DFT results

compound; symmetry; case; method; V/N [Å3/atom]
bismuth ruthenium iron oxide (Bi2RuFeO6); C2/m; pressurized to 1.5 GPa; PET-OMat-S (machine-learned potential); 12.8